DFT results

formula; case; functional; remark; result
amorphous WO3 with 4.1 OH per nm² (a model of tungsten's native oxide); "reaction [C4H9O3P]H* + MoCl5 → [C4H9O3P]MoCl4* + HCl at a full inhibitor layer of butylphosphonic acid (bound by BuPO3H2 + OH* → PC4H10O3* + H2O; 1.4 per nm²), 1.46 nm² cell, gas at 10 Pa"; transition-state theory on optB88-vdW//r2SCAN+rVV10; "not checked against measurements; a chelated product may be lower; no saddle was found; one patch of a glass that a learned potential made; the products lie above the transition state; with estimated vibrations"; "base-10 logarithm of the per-site net rate in s⁻¹ at 250 °C, assuming no competing reactions -0.1; base-10 logarithm of the per-site net rate in s⁻¹ at 400 °C, assuming no competing reactions 0.4; base-10 logarithm of the per-site net rate in s⁻¹ at 550 °C, assuming no competing reactions 0.8"
methylated amorphous SiO₂ with 2.8 Si-CH₃/nm² and 1.4 OH/nm² (model of SiOCH); reaction OH* + phenol → OPh* + H2O, lateral cell area 1.45 nm², under 10 Pa of gas; transition-state theory on rev-vdW-DF2//r2SCAN+rVV10; "this method missed its lab check on sticking probabilities; one patch of a glass that a learned potential made; the slab may have a lower form; with estimated vibrations"; "base-10 logarithm of the per-site net rate in s⁻¹ at 150 °C, assuming no competing reactions -9.6; base-10 logarithm of the per-site net rate in s⁻¹ at 250 °C, assuming no competing reactions -8.1; base-10 logarithm of the per-site net rate in s⁻¹ at 350 °C, assuming no competing reactions -7.0; base-10 logarithm of the per-site net rate in s⁻¹ at 450 °C, assuming no competing reactions -6.3"
OH-terminated amorphous HfO₂ (6.7 OH nm⁻²); "reaction O-[C4H12NSi]* + HfCp2Me2 → O-Hf(C5H5)2Me* + [C4H12NSi]Me (HfCp2Me2 = bis(cyclopentadienyl)dimethylhafnium) at a full inhibitor layer of bis(dimethylamino)dimethylsilane (bound by SiMe2(NMe2)2 + H* → SiC4H12N* + C2H7N; 1.7 per nm²), lateral cell area 1.19 nm², under 10 Pa of gas"; transition-state theory on ωB97M-V//r2SCAN+rVV10; "not checked against measurements; a higher saddle may lie on the way; from a constrained structure, not a true saddle; one patch of a glass that a learned potential made; with estimated vibrations"; "base-10 logarithm of the per-site net rate in s⁻¹ at 150 °C, assuming no competing reactions -33.9; base-10 logarithm of the per-site net rate in s⁻¹ at 250 °C, assuming no competing reactions -27.9; base-10 logarithm of the per-site net rate in s⁻¹ at 350 °C, assuming no competing reactions -23.9"
bare Ru(0001); "reaction [C4H9S]* + Hf(NMe2)4 → NMe2* + [C4H9S]Hf(NMe2)3 (Hf(NMe2)4 = tetrakis(dimethylamido)hafnium) at a full inhibitor layer of butanethiol (bound by BuSH → C4H9S* + ½ H2; 5.7 per nm²), less one molecule per cell,, 1.57 nm² cell, gas at 10 Pa"; transition-state theory on optB88-vdW//r2SCAN+rVV10; "not checked against measurements; from a constrained structure, not a true saddle; the final products' energy is unknown; with estimated vibrations"; "base-10 logarithm of the per-site net rate in s⁻¹ at 150 °C, assuming no competing reactions -53.1; base-10 logarithm of the per-site net rate in s⁻¹ at 250 °C, assuming no competing reactions -44.2; base-10 logarithm of the per-site net rate in s⁻¹ at 350 °C, assuming no competing reactions -38.2"
Mo(110), with half a layer of O in threefold hollows (2×1); "reaction Hf(NMe2)4 → C8H23HfN4* + H* (by C-H scission, on the surface's metal atoms; Hf(NMe2)4 = tetrakis(dimethylamido)hafnium), 1.12 nm² cell, gas at 10 Pa"; transition-state theory on rev-vdW-DF2//r2SCAN+rVV10; "this method missed its lab check on sticking probabilities; a lower path may exist; assumes that the H is carried off; crowded by its periodic images; other bonds change too; the adsorbed molecule has a nearly broken bond; with estimated vibrations"; "base-10 logarithm of the per-site net rate in s⁻¹ at 150 °C, assuming no competing reactions 3.6; base-10 logarithm of the per-site net rate in s⁻¹ at 250 °C, assuming no competing reactions 4.1; base-10 logarithm of the per-site net rate in s⁻¹ at 350 °C, assuming no competing reactions 4.0; base-10 logarithm of the per-site net rate in s⁻¹ at 450 °C, assuming no competing reactions 4.0"
OH-terminated amorphous Al₂O₃ (7.2 OH nm⁻²); "reaction [C6H5S]* + MoCl5 → Cl* + [C6H5S]MoCl4 at a full inhibitor layer of benzenethiol (bound by PhSH + OH* → C6H5S* + H2O; 2.7 per nm²), less one molecule per cell,, lateral cell area 1.11 nm², under 10 Pa of gas"; transition-state theory on r2SCAN+rVV10; "not checked against measurements; an unconfirmed saddle; one patch of a glass that a learned potential made; the slab has a lower form; with estimated vibrations"; "base-10 logarithm of the per-site net rate in s⁻¹ at 250 °C, assuming no competing reactions 4.1; base-10 logarithm of the per-site net rate in s⁻¹ at 400 °C, assuming no competing reactions 4.1; base-10 logarithm of the per-site net rate in s⁻¹ at 550 °C, assuming no competing reactions 3.6"
clean (110) facet of W; "reaction Mo(NtBu)2(NMe2)2 → Mo(NtBu)2(NMe2)* + NMe2* (Mo(NtBu)2(NMe2)2 = bis(tert-butylimido)bis(dimethylamido)molybdenum) at a full inhibitor layer of 3-hexyne (bound by hexyne → C6H9* + ½ H2; 3.4 per nm²), less one molecule per cell,, lateral cell area 1.48 nm², under 10 Pa of gas"; transition-state theory on r2SCAN+rVV10; "not checked against measurements; a higher saddle may lie on the way; a product has no bond to the surface, and might desorb; other bonds change too; the inhibitors move aside, over an unknown barrier; with estimated vibrations"; "base-10 logarithm of the per-site net rate in s⁻¹ at 150 °C, assuming no competing reactions -43.2; base-10 logarithm of the per-site net rate in s⁻¹ at 250 °C, assuming no competing reactions -36.2; base-10 logarithm of the per-site net rate in s⁻¹ at 350 °C, assuming no competing reactions -31.5"
amorphous Si₃N₄, surface groups: 4.3 NH₂/nm² + 4.3 NH/nm²; "reaction [C6H4N3]* + MoO2Cl2 → Cl* + [C6H4N3]MoO2Cl at a full inhibitor layer of benzotriazole (bound by benzotriazole + NH2* → C6H4N3* + NH3; 3.4 per nm²), lateral cell area 1.16 nm², under 10 Pa of gas"; transition-state theory on r2SCAN+rVV10; "not checked against measurements; an unconfirmed saddle; its edge-sharing tetrahedra may be unusually reactive; one patch of a glass that a learned potential made; the slab has a lower form; with estimated vibrations"; "base-10 logarithm of the per-site net rate in s⁻¹ at 250 °C, assuming no competing reactions -7.9; base-10 logarithm of the per-site net rate in s⁻¹ at 400 °C, assuming no competing reactions -6.3; base-10 logarithm of the per-site net rate in s⁻¹ at 550 °C, assuming no competing reactions -5.2"
AlN(0001), with NH2 on three in four of the top Al atoms and NH3 on the rest, carrying the product of N-H* + Mo(NtBu)2(NMe2)2 → N-Mo(NtBu)2(NMe2)* + HNMe2; reaction Mo(NtBu)2(NMe2)* + H2 → MoH(NtBu)2* + HNMe2, lateral cell area 1.00 nm², under 10 Pa of gas; transition-state theory on rev-vdW-DF2//r2SCAN+rVV10; "not checked against measurements; the adsorbed and transition states count from slightly different forms of the surface; the polar slab has an unscreened field; the precursor's own reaction is doubtful; the reference surface relaxed to a lower form"; "base-10 logarithm of the per-site net rate in s⁻¹ at 150 °C, assuming no competing reactions -17.4; base-10 logarithm of the per-site net rate in s⁻¹ at 250 °C, assuming no competing reactions -13.5; base-10 logarithm of the per-site net rate in s⁻¹ at 350 °C, assuming no competing reactions -11.0; base-10 logarithm of the per-site net rate in s⁻¹ at 450 °C, assuming no competing reactions -9.1"
OH-terminated amorphous Ta₂O₅ (4.7 OH nm⁻²); "reaction O-[C4H12NSi]* + MoCl5 → O-MoCl4* + [C4H12NSi]Cl at a full inhibitor layer of bis(dimethylamino)dimethylsilane (bound by SiMe2(NMe2)2 + H* → SiC4H12N* + C2H7N; 3.1 per nm²), less one molecule per cell,, lateral cell area 1.27 nm², under 10 Pa of gas"; transition-state theory on optB88-vdW//r2SCAN+rVV10; "not checked against measurements; an unconfirmed saddle; one patch of a glass that a learned potential made; other bonds change too; the adsorbed precursor is ionized, so this holds only at about one per cell; the slab has a lower form; with estimated vibrations"; "base-10 logarithm of the per-site net rate in s⁻¹ at 250 °C, assuming no competing reactions -7.0; base-10 logarithm of the per-site net rate in s⁻¹ at 400 °C, assuming no competing reactions -5.7; base-10 logarithm of the per-site net rate in s⁻¹ at 550 °C, assuming no competing reactions -4.9"
Cu2O(100) with 5.6 bridging OH per nm² (a model of copper's native oxide), carrying the product of O-H* + RuO4 → O-RuO3(OH)*; reaction RuO3(OH)* + H2 → (RuO3(OH)·H2)* (with its H-H bond parted), lateral cell area 1.43 nm², under 10 Pa of gas; transition-state theory on rev-vdW-DF2//r2SCAN+rVV10; "not checked against measurements; the precursor's own reaction is doubtful"; "base-10 logarithm of the per-site net rate in s⁻¹ at 150 °C, assuming no competing reactions -1.7; base-10 logarithm of the per-site net rate in s⁻¹ at 250 °C, assuming no competing reactions -0.8; base-10 logarithm of the per-site net rate in s⁻¹ at 350 °C, assuming no competing reactions -0.2; base-10 logarithm of the per-site net rate in s⁻¹ at 450 °C, assuming no competing reactions 0.2"
clean TiN (100) facet; "reaction Ru(tmm)(CO)3 → Ru(tmm)(CO)2* + CO* (Ru(tmm)(CO)3 = tricarbonyl(trimethylenemethane)ruthenium) at a full inhibitor layer of hexafluoroacetylacetone (enol) (bound by Hhfac → C5HO2F6* + ½ H2; 2.8 per nm²), lateral cell area 1.78 nm², under 10 Pa of gas"; transition-state theory on rev-vdW-DF2//r2SCAN+rVV10; "not checked against measurements; from a constrained structure, not a true saddle; its electronic state is in doubt; the final products' energy is unknown; with estimated vibrations"; "base-10 logarithm of the per-site net rate in s⁻¹ at 150 °C, assuming no competing reactions -47.1; base-10 logarithm of the per-site net rate in s⁻¹ at 250 °C, assuming no competing reactions -38.6; base-10 logarithm of the per-site net rate in s⁻¹ at 350 °C, assuming no competing reactions -32.7"
Cl-terminated Si₀.₅Ge₀.₅(100)-(2×1) (one Cl per dimer atom); reaction Si2H6 → SiH2(SiH3)* + H* (opening one of the surface's Si-Ge bonds), lateral cell area 1.22 nm², under 10 Pa of gas; transition-state theory on rev-vdW-DF2//r2SCAN+rVV10; "this method missed its lab check on sticking probabilities; a lower path may exist; a lower, reacted state exists; one random arrangement of the alloy; the product can fall back, so it assumes a further step that takes 1 s; with estimated vibrations"; "base-10 logarithm of the per-site net rate in s⁻¹ at 150 °C, assuming no competing reactions -18.3; base-10 logarithm of the per-site net rate in s⁻¹ at 250 °C, assuming no competing reactions -15.6; base-10 logarithm of the per-site net rate in s⁻¹ at 350 °C, assuming no competing reactions -15.1; base-10 logarithm of the per-site net rate in s⁻¹ at 450 °C, assuming no competing reactions -14.7"
clean (111) facet of Cu; "reaction Ru(EtCp)2 → Ru(EtCp)* + EtCp* (Ru(EtCp)2 = bis(ethylcyclopentadienyl)ruthenium) at a full inhibitor layer of 1-octanethiol (bound by OctSH → C8H17S* + ½ H2; 6.1 per nm²), less one molecule per cell,, lateral cell area 1.48 nm², under 10 Pa of gas"; transition-state theory on rev-vdW-DF2//r2SCAN+rVV10; "not checked against measurements; from a constrained structure, not a true saddle; the final products' energy is unknown; the inhibitors move aside, over an unknown barrier; with estimated vibrations"; "base-10 logarithm of the per-site net rate in s⁻¹ at 150 °C, assuming no competing reactions -69.5; base-10 logarithm of the per-site net rate in s⁻¹ at 250 °C, assuming no competing reactions -56.3; base-10 logarithm of the per-site net rate in s⁻¹ at 350 °C, assuming no competing reactions -47.3"
disordered RuO₂ layer on Ru(0001), with 3.8 OH per nm² (a model of ruthenium's native oxide); reaction OH* + aniline → NHPh* + H2O, lateral cell area 1.57 nm², under 10 Pa of gas; transition-state theory on optB88-vdW//r2SCAN+rVV10; "r2SCAN+rVV10 missed its lab check on sticking probabilities; a lower path may exist; its electronic state is in doubt; no saddle was found; one patch of a glass that a learned potential made"; "base-10 logarithm of the per-site net rate in s⁻¹ at 150 °C, assuming no competing reactions -2.5; base-10 logarithm of the per-site net rate in s⁻¹ at 250 °C, assuming no competing reactions 1.2; base-10 logarithm of the per-site net rate in s⁻¹ at 350 °C, assuming no competing reactions 2.9; base-10 logarithm of the per-site net rate in s⁻¹ at 450 °C, assuming no competing reactions 3.0"
OH-terminated 4H-SiC(0001) (one OH per surface Si atom); reaction O-H* + MoO2Cl2 → O-MoO2Cl* + HCl, lateral cell area 0.98 nm², under 10 Pa of gas; transition-state theory on r2SCAN+rVV10; "this method missed its lab check on sticking probabilities; a higher saddle may lie on the way; a lower path may exist; on the hexagonally stacked one of this polytype's two terraces"; "base-10 logarithm of the per-site net rate in s⁻¹ at 150 °C, assuming no competing reactions -4.6; base-10 logarithm of the per-site net rate in s⁻¹ at 250 °C, assuming no competing reactions -4.1; base-10 logarithm of the per-site net rate in s⁻¹ at 350 °C, assuming no competing reactions -3.8; base-10 logarithm of the per-site net rate in s⁻¹ at 450 °C, assuming no competing reactions -3.6"
amorphous Si2N2O with 1.7 NH2, 3.4 OH and 3.4 NH per nm²; reaction N-H* + Ge2H6 → N-GeH2(GeH3)* + H2, 1.18 nm² cell, gas at 10 Pa; transition-state theory on r2SCAN+rVV10; "this method missed its lab check on sticking probabilities; its edge-sharing tetrahedra may be unusually reactive; one patch of a glass that a learned potential made; the slab has a lower form; with estimated vibrations"; "base-10 logarithm of the per-site net rate in s⁻¹ at 150 °C, assuming no competing reactions -17.2; base-10 logarithm of the per-site net rate in s⁻¹ at 250 °C, assuming no competing reactions -14.1; base-10 logarithm of the per-site net rate in s⁻¹ at 350 °C, assuming no competing reactions -12.0; base-10 logarithm of the per-site net rate in s⁻¹ at 450 °C, assuming no competing reactions -10.4"
hydroxylated monoclinic ZrO₂ (1̄11) surface with a bridging OH density of 4.5 nm⁻²; reaction Ru(tmm)(CO)3 → Ru(tmm)(CO)2* + CO (Ru(tmm)(CO)3 = tricarbonyl(trimethylenemethane)ruthenium), lateral cell area 1.33 nm², under 10 Pa of gas; transition-state theory on ωB97M-V//r2SCAN+rVV10; r2SCAN+rVV10 missed its lab check on sticking probabilities; "base-10 logarithm of the per-site net rate in s⁻¹ at 150 °C, assuming no competing reactions -9.7; base-10 logarithm of the per-site net rate in s⁻¹ at 250 °C, assuming no competing reactions -8.0; base-10 logarithm of the per-site net rate in s⁻¹ at 350 °C, assuming no competing reactions -6.8; base-10 logarithm of the per-site net rate in s⁻¹ at 450 °C, assuming no competing reactions -6.0"
hydroxyl-covered hexagonal La₂O₃(0001) (OH coverage 10.0 nm⁻²); "reaction BuSH → SBu* + H* (by S-H scission; BuSH = butanethiol), lateral cell area 1.20 nm², under 10 Pa of gas"; transition-state theory on optB88-vdW//r2SCAN+rVV10; "r2SCAN+rVV10 missed its lab check on sticking probabilities; includes a rearrangement of the surface; no saddle was found; the product can fall back, so it assumes a further step that takes 1 s; the slab has a lower form; the surface has many forms, and lower ones may exist; with estimated vibrations"; "base-10 logarithm of the per-site net rate in s⁻¹ at 150 °C, assuming no competing reactions 0.2; base-10 logarithm of the per-site net rate in s⁻¹ at 250 °C, assuming no competing reactions -2.4; base-10 logarithm of the per-site net rate in s⁻¹ at 350 °C, assuming no competing reactions -4.1; base-10 logarithm of the per-site net rate in s⁻¹ at 450 °C, assuming no competing reactions -5.4"
bare C54-TiSi2(001); reaction RuCpEt(CO)2 → Ru(C5H5)(CO)2* + Et* (RuCpEt(CO)2 = dicarbonyl(cyclopentadienyl)(ethyl)ruthenium), 1.57 nm² cell, gas at 10 Pa; transition-state theory on optB88-vdW//r2SCAN+rVV10; "r2SCAN+rVV10 missed its lab check on sticking probabilities; a higher saddle may lie on the way; includes a rearrangement of the surface; other bonds change too; the adsorbed molecule has a nearly broken bond; the slab has a lower form; with estimated vibrations"; "base-10 logarithm of the per-site net rate in s⁻¹ at 150 °C, assuming no competing reactions 0.0; base-10 logarithm of the per-site net rate in s⁻¹ at 250 °C, assuming no competing reactions 2.4; base-10 logarithm of the per-site net rate in s⁻¹ at 350 °C, assuming no competing reactions 3.8; base-10 logarithm of the per-site net rate in s⁻¹ at 450 °C, assuming no competing reactions 3.4"